At the PBEsol+DMFT level, Ni2Ga2Al in P-3m1, No. 164 (+1% biaxial strain in the (0001) plane) shows a largest lasting magnetic moment of any d shell in the paramagnetic regime of 0.029 μ_B, a largest instantaneous d-shell moment m_inst of 0.957 μ_B and an effective mass enhancement of 1.130. At the LDA level, PbZnS2 in Pmn21, No. 31 (remark: doubtful: it relaxed to a cell whose proportions differ from the given one's by over 8%) shows an atomic volume of 22.7 A^3/atom.